Computed values

* a single Cu adatom at a B step (with a triangular microfacet), with Al in every second site of its edge, of Cu(111): transition-state theory on PBEsol with r2SCAN+rVV10's prefactor (remark: the same calculation in r2SCAN+rVV10 missed its lab check on barriers; the added element's arrangement is assumed) k_hop,down per path (T = 25 °C) 19000 s⁻¹, k_hop,down per path (T = 100 °C) 790000 s⁻¹, k_hop,down per path (T = 250 °C) 5.6e+07 s⁻¹, k_hop,down per path (T = 400 °C) 5.9e+08 s⁻¹